Computed values

r²SCAN+D3(BJ) run on Zn₃Pd (I4/mmm), V_Pd[0] center, supercell size: 36 atoms finished: density of states within about 0.4 eV of the Fermi energy = 0.232 states/eV per atom
HSE run on Sn₅Ge₃Si₄ (P1), V_Si[0] center (next to 2 Si and 2 Sn), supercell size: 24 atoms finished: theoretical occupied-unoccupied gap = 0.000 eV
HSE run on ZnPt₂Rh (Cmmm) finished: density of states within about 0.4 eV of the Fermi energy = 0.559 states/eV per atom
GGA-PBEsol run on MoCs₂OF₅, (100) film, ~10 Å thick ({110} of the parent cubic lattice), outermost F replaced by Cl finished: net magnetization = 0.11 μB/atom